{"compound": "ordered PaAs0.5P0.5", "space_group": "R-3m", "method": "DFT-r2SCAN", "density [g/cm³]": 10.20, "energy above competing phases [meV/atom]": -4, "cohesive energy [eV/atom]": 6.09, "states at Fermi level [per eV per atom]": 0.87}
{"compound": "Sn2RaP2", "space_group": "I4_1/amd", "method": "DFT-r2SCAN", "density [g/cm³]": 5.59, "energy above competing phases [meV/atom]": 71, "cohesive energy [eV/atom]": 3.44}
{"compound": "KBr3", "space_group": "Pbca", "method": "r²SCAN+rVV10", "density [g/cm³]": 3.53, "energy above competing phases [meV/atom]": 10, "cohesive energy [eV/atom]": 2.37}
{"compound": "AuCN", "space_group": "R3m", "method": "r²SCAN+D4", "density [g/cm³]": 6.69, "experimental value": "AuCN (hexagonal, P6mm): density = 7.12 g/cm³"}
{"compound": "ordered Sc0.2In0.8N", "space_group": "Cmc2_1", "method": "DFT-r2SCAN", "density [g/cm³]": 6.22, "energy above competing phases [meV/atom]": 62, "cohesive energy [eV/atom]": 4.21}
{"compound": "Os3NaO9", "space_group": "P-3m1", "method": "DFT-PBEsol", "density [g/cm³]": 7.68, "states at Fermi level [per eV per atom]": 0.41}
{"compound": "LiYC", "space_group": "P4/nmm", "method": "DFT-HSE06", "density [g/cm³]": 4.40}
{"compound": "ordered Ba0.75Ca0.25TiO3", "space_group": "P4mm", "method": "DFT-r2SCAN", "density [g/cm³]": 5.48, "cohesive energy [eV/atom]": 6.44}
{"compound": "K2NbO4H", "space_group": "Pc", "method": "DFT-r2SCAN", "density [g/cm³]": 3.53, "cohesive energy [eV/atom]": 5.00}
{"compound": "Al2RuRe8Si3", "space_group": "P4/mmm", "system": "NM calculation", "method": "DFT-r2SCAN", "density [g/cm³]": 15.12, "cohesive energy [eV/atom]": 6.59, "states at Fermi level [per eV per atom]": 0.336}
{"compound": "CaRbBr3", "space_group": "Pnma", "method": "DFT-r2SCAN", "density [g/cm³]": 3.45, "energy above competing phases [meV/atom]": -18, "cohesive energy [eV/atom]": 3.58}
{"compound": "Cs2Ag3I7", "space_group": "Pm", "method": "r²SCAN+rVV10", "density [g/cm³]": 5.07, "energy above competing phases [meV/atom]": 36, "cohesive energy [eV/atom]": 2.49}
{"compound": "OsV3Pa2", "space_group": "R-3m", "method": "DFT-r2SCAN", "density [g/cm³]": 12.84, "energy above competing phases [meV/atom]": 140, "cohesive energy [eV/atom]": 5.95, "states at Fermi level [per eV per atom]": 1.65}
{"compound": "OsTcNb2", "space_group": "Fm-3m", "method": "DFT-r2SCAN", "density [g/cm³]": 12.31, "energy above competing phases [meV/atom]": 4, "cohesive energy [eV/atom]": 7.15, "states at Fermi level [per eV per atom]": 0.71}
{"compound": "Cu4NaS4", "space_group": "P-3m1", "method": "DFT-r2SCAN", "density [g/cm³]": 4.46, "energy above competing phases [meV/atom]": 8, "cohesive energy [eV/atom]": 3.64, "states at Fermi level [per eV per atom]": 0.24}
{"compound": "Heusler SnHfPd2", "space_group": "Fm-3m", "method": "DFT-r2SCAN", "density [g/cm³]": 12.00, "energy above competing phases [meV/atom]": 59, "cohesive energy [eV/atom]": 5.16, "states at Fermi level [per eV per atom]": 0.38}